ScAl (space group Pm-3m, cubic), molybdenum diffusing by the vacancy mechanism, Al sublattice, paired with V_Al, rich limits at the elemental references or the onset of spontaneous vacancy formation, other compounds not considered by RPBE on r2SCAN geometries (remark: the same calculation in r2SCAN missed its lab check; the whole cell distorts, so it may depend on the cell's size; an upper bound; diffusion in real samples may be far faster) → diffusion activation energy at the equilibrium vacancy concentration under Sc-rich conditions 3.10 eV, diffusion activation energy at the equilibrium vacancy concentration under Al-rich conditions 3.97 eV
reaction Rh(acac)(cod)* → Rh(cod)* + acac* on Rh(111) precovered with 10.2 Si per nm², 1.57 nm² cell, acac: acetylacetonate, cod: 1,5-cyclooctadiene by rev-vdW-DF2 (remark: this method missed its lab check on clean surfaces' barriers; only an estimate, as no saddle converged) → transition-state energy referenced to the vapour-phase reactant -3.38 eV
inward diffusion of O at the Pt(111) surface, the most weakly bound atom of an adsorbed layer of 14.8 O atoms/nm² (7 per cell), with the others left on the surface, from its most stable site up to 2.15 Å deep to that 2.15 to 4.3 Å deep by rev-vdW-DF2 (remark: not checked against measurements; a host atom moved far off its site; metastable, as a structure with a displaced host atom lies lower; the saddle leads to a state with a displaced host atom) → zero-point-exclusive overall barrier height 1.78 eV, zero-point energy correction to the barrier -0.05 eV, frequency factor at 300 °C 1.2e+13 s⁻¹
gaseous AlH(NH2), name: amidohydridoaluminium by binary-encounter-Bethe (BEB) theory on Hartree-Fock orbitals with an ωB97M-V threshold (remark: this method missed its lab check) → peak electron-impact total ionization cross section (TICS) 6.50 Å²
the reaction SiCl2F* → SiClF* + Cl* on Co/Si-terminated CoSi2(110) by RPBE//rev-vdW-DF2 → E_TS − E_IS, with the adsorbed reactant as initial state 0.17 eV
the reaction Si3H8* → SiH3SiH2* + SiH3* on Si-terminated tetragonal MoSi2(112) precovered with 5.6 I per nm², 1.24 nm² cell by rev-vdW-DF2 (remark: this method missed its lab check on clean surfaces' barriers; the surface itself rearranges; the barrier may be far too high, as the path may not begin at the reactant's lowest pose; the layer rearranges into a higher form than its reference, and a lower one may exist; the search may have missed a lower arrangement of the layer; only an estimate, as no saddle converged) → E_TS − E_IS, with the adsorbed reactant as initial state 2.52 eV
bare Pd(111) slab, B atom (in B2H5; bonded to 3 H and B, and to 2 Pd of the surface; one of 2 alike) of reacted B2H6 (split into B2H5 (on Pd) and H (on Pd)), surface coverage 0.95 nm⁻² by r2SCAN ΔSCF on r2SCAN+rVV10 geometries (remark: not checked against measurements; other products may be lower) → vacuum-referenced B 1s binding-energy shift (work function of the adsorbate-free surface added) vs. gas-phase B2H6 (B bonded to 4 H and B) -2.82 eV, initial-state component of the B 1s binding-energy shift with respect to B bonded to 4 H and another B in the free B2H6 molecule (vacuum-referenced by adding the adsorbate-free surface's work function) 1.04 eV, screening contribution to the B 1s binding energy shift with respect to B bound to 4 H and B in gaseous B2H6 (adsorbate-free surface work function added) -3.86 eV
bilayer of WSiGeN4 (N-Ge-N-W-N-Si-N from the bottom) on WSi2N4 sliding from AbBcBbA BaAcAaB to AbBcBbA CbBaBbC stacking, site order bottom to top, uppercase = anion, coherently strained layers by r2SCAN+rVV10 (remark: not checked against measurements) → lattice constant 2.919 angstrom, WSi2N4 layer biaxial strain 0.82 %, biaxial strain of the WSiGeN4 (N-Ge-N-W-N-Si-N from the bottom) layer -0.88 %, lone-WSiGeN4-layer potential step magnitude on this lattice 0.553 V, change in the potential step ΔV = V(vacuum above) − V(vacuum below) -84.4 mV, out-of-plane 2D switchable polarisation (magnitude of ΔP_z/2) 0.373 pC/m
monoclinic zirconia, vacancy–aluminum complex (V_O–Al_Zr), charge 0, spin 1/2, on the O site with 3 Zr at a mean 2.09 Å, about C1 symmetry, nucleus: Zr with 6 O at 2.04 to 2.26 Å, with the most spin by PBEsol on HSE06 geometries (remark: hardly checked against measurements for such a metal; the orbital term is left out, and may be large; the isotropic part lacks core polarization) → axial hyperfine parameter b of ⁹¹Zr (defined by A∥ = a + 2b) -14.6 MHz
wurtzite gallium nitride, magnesium–lithium complex (Mg_Ga–Li_Ga), most stable geometry for each charge state by r2SCAN (remark: the pair may not be bound; not checked against measurements) → ΔV_rel (q = -2, E_F = E_V) 5.0 Å3, relaxation volume (charge state -2, electron reservoir at the CBM) -6.4 Å3, dΔE_f/dε for (001) in-plane biaxial strain (positive in tension), q = -2, ε_F = 0 at the VBM -104 meV/%, minimum ∂E_form/∂ε over orientations, uniaxial tension along [100] with lateral relaxation, charge state -2, Fermi level at E_v -36 meV/%, maximum strain derivative of the defect formation energy over orientations, uniaxial tension along [100], charge state -2, Fermi level at the VBM -33 meV/%
w-aluminum nitride, magnesium–magnesium complex (Mg_Al–Mg_Al), charge -1, spin 1/2, about Cs symmetry, nucleus: N with 2 Al at 1.86 Å and 2 Mg at 2.07 to 2.14 Å, with the most spin by r2SCAN on HSE06 geometries (remark: in a test radical the isotropic part was over 25% off the all-electron value) → isotropic hyperfine parameter A_iso of ¹⁴N 33.6 MHz, dipolar hyperfine coupling T of ¹⁴N (A∥ = A_iso + 2T) 30.5 MHz
amorphous In-Zn oxide (In:Zn = 1:1), O atom (bonded to 3 In and 1 Zn; 3.70 Å from the defect) at interstitial H (charge -1; as a hydroxyl; nearest metals In at 2.5 Å, In at 2.7 Å, In at 2.8 Å, In at 2.8 Å and In at 3.1 Å) by HSE06 on r2SCAN geometries (remark: such values missed their lab check; a learned potential made the glass; it may ionize in a larger cell; metals trap two of the electrons, and in HSE06 such forms are almost never as stable as charge +1) → C_Q(¹⁷O) 2.98 MHz
4H-silicon carbide, silver replacing silicon, 4H phase, 1×10²⁰ defects/cm³ on Si h sites, -1 charge state, spin moment 2 μ_B each, excluding scattering by free carriers, isotropic average by PBEsol (partly with r2SCAN force constants) + T-matrix and Boltzmann transport (remark: the same calculation in r2SCAN missed its lab check on dopants that give free carriers; the defect's scattering is probably a little low; leaves out scattering by the defect's spin or reorientation; may not be converged in the phonon mesh; rough, as its electronic state depends on the k-points; the force constants are rough; sensitive to a small gap between the defect's levels) → relative reduction in κ_ph (300 K) 74 %, increase in thermal resistivity at room temperature 6.6 m K/kW
α-cristobalite SiO2(101) surface with 4.9 single silanol groups per nm², band of the O-H stretch of weakly hydrogen-bonded OH bonded to Si (one mode per cell) at the reacting site after the step Zn-O-H* + Hf(NMe2)4 → Zn-O-Hf(NMe2)3* + HNMe2 (earlier: ZnMe2 binds at O-H and loses Me as CH4, then H2O replaces the grafted group's Me with OH, releasing CH4), 1.6 nm² surface cell by rev-vdW-DF2 (remark: such values missed their lab check in r2SCAN+rVV10; the product may have lower forms) → ω_harm 3458 cm^-1
zinc-blende ZnS(110) with one H2S per outermost Zn, two thirds intact and one third as SH + H, surface S atom (bonded to Zn, and to W of the adsorbate; accepting 2 H bonds from S; 0.2 Å below the adsorbate-free surface's top heavy atom) beside the adsorbed product of the step S-H* + WF6 → S-WF5* + HF, surface coverage 0.82 nm⁻² by r2SCAN on r2SCAN+rVV10 geometries (remark: the surface is metastable, as it has a lower form; the product may have lower forms; less sure, as electrons probably drifted into a level that the hole pulls down) → Bader charge of S with the core hole (hole charge included) -0.50 e
solid Cr(C2HF2N)(CO)5 (C2HF2N has SMILES [C-]#[N+]C(F)F), molecular crystal, space group P-1, 2 formula units per primitive cell by PBE0-D4//rev-vdW-DF2 (remark: the same calculation in rev-vdW-DF2 missed its lab check on differences between like compounds) → E_sub (no ZPE or thermal corrections) 87.5 kJ/mol, latent heat of sublimation at 298 K 81.6 kJ/mol, D4 contribution to ΔE_sub (static) 88.8 kJ/mol
Zn at the Ir Σ3 (112)[1-10] symmetric tilt GB (fcc), solute swapped for an Ir atom 3.7 Å from the plane of the boundary, one per 0.72 nm² of boundary area by r2SCAN (remark: this method missed its lab check) → E_seg relative to a substitutional site in bulk Ir (negative if bound) -0.16 eV
a-GaZnO (Ga:Zn = 1:5), Zn atom (bonded to 3 O and 1 H; to 4 O without the defect; 1.70 Å from the defect) at an O vacancy holding one H (charge -1; as H on metal; the missing O was bonded to 4 Zn; nearest metals Zn at 1.6 Å, Zn at 1.8 Å, Zn at 2.1 Å, Zn at 2.3 Å and Zn at 3.1 Å) by LAK on r2SCAN geometries (remark: such values missed their lab check; a learned potential made the glass; it may ionize in a larger cell; metals trap two of the electrons, and in HSE06 such forms are almost never as stable as charge +1) → C_Q (e²qQ/h) of ⁶⁷Zn 22.8 MHz
AuAl2 (purple plague) (space group Fm-3m, cubic), zinc replacing aluminum by r2SCAN → net Bader charge of zinc 0.39 e, local magnetic moment on Zn 0 Bohr magnetons, V_rel 0.3 Å3, nearest Zn–Au separation 2.64 angstrom, nearest Zn–Al separation 2.98 angstrom
cubic strontium titanate (space group Pm-3m, cubic), manganese replacing strontium by HSE06 → nearest-neighbour Mn–O distance, charge state 0 2.18 angstrom, displacement of Mn from the lattice site in charge state 0 0.75 angstrom
a-InGaO (In:Ga = 1:1), O atom (bonded to 3 Ga; 2.69 Å from the defect) at an O vacancy with one H 3.7 Å away (charge -1; as H on metal; the missing O was bonded to 1 In and 2 Ga; the metals nearest to the vacant site are In at 1.5 Å, In at 2.0 Å, In at 2.4 Å, In at 3.3 Å and Ga at 3.3 Å) by LAK on r2SCAN geometries (remark: such values missed their lab check; a learned potential made the glass; it may ionize in a larger cell; metals trap two of the electrons, and in HSE06 such forms are almost never as stable as charge +1) → C_Q(¹⁷O) 5.72 MHz
ZrC (zirconium carbide) (space group Fm-3m, cubic), tantalum diffusing by the vacancy mechanism, Zr sublattice, paired with V_Zr, rich limits at the elemental references or the onset of spontaneous vacancy formation, other compounds not considered by r2SCAN (remark: this method missed its lab check; a lower path may be missing; diffusion in real samples may be far faster) → diffusion activation energy at the equilibrium vacancy concentration under Zr-rich conditions 12.65 eV, diffusion activation energy at the equilibrium vacancy concentration under C-rich conditions 11.51 eV
gaseous Ta(OH)(OtBu)2, name: bis(tert-butoxo)(hydroxo)tantalum by ωB97M-V//ωB97X-D3(BJ) (remark: not checked against measurements) → IP_ad 5.66 eV
adsorbate-free Cu(100) surface, ordered monolayer of the sulfonic acid C10H5F17O3S (R-SO3H → RSO3* + ½ H2, R = 1H,1H,2H,2H-perfluorodecyl), Γ = 2.25 molecules nm⁻², 1/cell by rev-vdW-DF2 → no. of gauche bonds in tails 0 per cell, avg. no. of bonds to substrate 4 per molecule, average O–Cu bond length (molecule–surface) 2.21 angstrom
a-GeSe, reaction Ge-Se + CH3OH → Ge-OCH3 + H-Se of one molecule with one Ge-Se bond, at one 2.41 Å bond picked for a low transition state and for a low product, with the attacked Ge bonded to 1 Se and 3 Ge, and the leaving Se to 2 Ge at an angle of 113° to the bond by rev-vdW-DF2 on r2SCAN+rVV10 geometries (remark: not checked against measurements; a learned potential made the glass) → initial-state energy (molecule next to the bond) referenced to the free gas and the bare glass -0.70 eV
amorphous In-Ga oxide (In:Ga = 2:1), In atom (neighbours O at 2.05, 2.07, 2.25, 2.33, 2.42 and 2.45 Å; nearest metal Ga at 3.09 Å; 3.94 Å from the defect) at an O vacancy (charge +1; the missing O was bonded to 2 In and 1 Ga; nearest metals Ga at 1.8 Å, In at 2.1 Å, In at 2.3 Å, In at 3.2 Å and Ga at 3.3 Å) by HSE06 on r2SCAN geometries (remark: not checked against measurements; a learned potential made the glass; the structure isn't a minimum in HSE06; it may ionize in a larger cell; this method's Ga and In couplings were 30 to 70% too small in two measured radicals; the isotropic part lacks core polarization; this form is never the stable one in HSE06) → isotropic part of the ¹¹⁵In hyperfine tensor 161 MHz, A_min(¹¹⁵In) (hyperfine principal value of smallest magnitude) 161 MHz, intermediate-magnitude principal value of the ¹¹⁵In hyperfine tensor 161 MHz, principal hyperfine parameter A_ii of ¹¹⁵In (largest in magnitude) 162 MHz
bixbyite indium oxide, tungsten–aluminum complex (W_In–Al_In), charge +3, on the In site with 6 O at 2.13 to 2.23 Å, atom: O with 1 Al at 2.00 Å, 1 W at 2.09 Å, 2 In at 2.33 to 2.40 Å and 1 O at 2.55 Å, 2.0 Å from the defect by r2SCAN ΔSCF (remark: such values missed their lab check) → O 1s XPS chemical shift relative to the defect-free host 1.36 eV, initial-state term of ΔE_B(O 1s) (defective minus perfect crystal) 1.33 eV, core-hole screening component of the oxygen 1s XPS chemical shift vs. the defect-free crystal 0.03 eV
gaseous WHCl2, name: dichlorohydridotungsten by G0W0@ωB97X-D3(BJ)//ωB97X-D3(BJ) (remark: not checked against measurements) → IE of occupied level 1, numbered from the top with degenerate levels merged 8.3 eV, IE of occupied level 2, numbered from the top with degenerate levels merged 9.1 eV, IE of occupied level 3, numbered from the top with degenerate levels merged 9.4 eV, IE of occupied level 4, numbered from the top with degenerate levels merged 12.0 eV, IE of occupied level 5, numbered from the top with degenerate levels merged 12.4 eV, IE of occupied level 6, numbered from the top with degenerate levels merged 12.8 eV
amorphous In-Ga-Zn-O (In:Ga:Zn = 1:3:2), O atom (of a hydroxyl; neighbours Ga at 1.83 Å (which has 4 O), Zn at 1.92 Å (4 O); H at 0.981 Å; 0.98 Å from the defect) at interstitial H (charge +1; as a hydroxyl; nearest metals Ga at 2.4 Å, Zn at 2.6 Å, Ga at 2.7 Å, Ga at 2.9 Å and Zn at 3.0 Å) by r2SCAN with half a core hole (remark: such values missed their lab check; a learned potential made the glass) → chemical shift of the O K absorption edge onset vs. the same atom with the defect absent 2.24 eV, ΔE_centroid (O K-edge XAS, relative to the same atom without the defect) 1.53 eV
alpha-alumina (space group R-3c, rhombohedral), calcium–carbon complex (Ca_Al–C_Al), charge +1, spin 1/2, about C1 symmetry, nucleus: Ca with 6 O at 2.08 to 2.34 Å, part of the defect, 2.08 Å from the atom with the most spin by DD-PBE0 on HSE06 geometries (remark: a lower, rearranged state exists) → C_Q(⁴³Ca) -5.04 MHz, net unpaired spin inside the atomic Voronoi polyhedron 0.017 electrons
a-InZnO (In:Zn = 1:5), O atom (neighbours Zn at 1.93 Å (which has 4 O), Zn at 1.96 Å (4 O), Zn at 1.99 Å (4 O), Zn at 2.28 Å (4 O)), quenched structure 4, no defects, broadening of 1 eV, energy axis shifted so the ZnO peak matches experiment by r2SCAN with a full core hole (remark: such values missed their lab check; a learned potential made the glass) → O K-edge XANES onset energy at σ = 0.25 Mb 531.73 eV, O K-edge XAS centroid (528–548 eV) 538.82 eV, O K-edge XAS peak position (1st of 3 peaks) 533.6 eV, hν at the 2nd of 3 O K-edge absorption maxima 538.1 eV, O K-edge XAS peak energy E_peak (3rd of 3) 540.4 eV
ZrN (zirconium nitride) (space group Fm-3m, cubic), antimony diffusing by the vacancy mechanism, substituting for N, as a complex with a vacant N site by r2SCAN (remark: this method missed its lab check) → extrinsic diffusion activation energy (fixed vacancy concentration) 2.91 eV